Calculated properties

an optimally tuned hybrid with spin-orbit coupling run on InMg2LiTe4 in I-42m finished: calculated band gap = 3.07 eV
hybrid DFT (HSE06) run on Th2SrBaRb2Cs2O8 in C2/m finished: calculated band gap = 3.87 eV